Calculated properties

## gallium antimonide (GaSb), neutral antisite Sb on the Ga sublattice, periodic cell with 32 atoms
PBE results
remark: doubtful
total spin moment per cell: 0.500 μB
largest on-site spin moment: 0.036 μB

## Sr2SnS4 (#40), neutral vacancy on the Sr sublattice (8-fold site), periodic cell with 28 atoms
LDA results
remark: doubtful: the moment doesn't fit the electron count, so bands are partly filled on this k-mesh
total spin moment per cell: 1.505 μB
largest on-site spin moment: 0.182 μB

## rock-salt BaO (Fm-3m), Cl substituting for O, 1 in 16
PBEsol results
remark: doubtful: the moment doesn't fit the electron count, so bands are partly filled on this k-mesh
total spin moment per cell: 0.778 μB
largest on-site spin moment: 0.012 μB

## thallium(I) hexafluorophosphate (TlPF6) (#166), substitutional Cd on the Tl site, 1 in every 4, with -1% equibiaxial strain parallel to (0001) in the ordered crystal's frame
PBEsol results
total spin moment per cell: 1 μB
largest on-site spin moment: 0.499 μB

## GaNO4 (I-4), Sn substituting for Ga, 1 in 4
PBEsol results
total spin moment per cell: 0.999 μB
largest on-site spin moment: 0.299 μB

## Mg4SSe3 (Pm), As substituting for S, 1 in 4
PBEsol results
total spin moment per cell: 1 μB
largest on-site spin moment: 0.298 μB

## 1T-hafnium diselenide, substitutional Nb on the Hf site, 1/9 substitution
PBE results
remark: doubtful: the moment doesn't fit the electron count, so bands are partly filled on this k-mesh
total spin moment per cell: 0.634 μB
largest on-site spin moment: 0.444 μB

## antimony(III) sulfide (Sb2S3), substitutional I on the S site (6-fold site) in a sheet, biaxial strain ε_∥ = -0.5%, I doping level 3.7%
PBE+D3 results
remark: doubtful
total spin moment per cell: 0.038 μB
largest on-site spin moment: 0.002 μB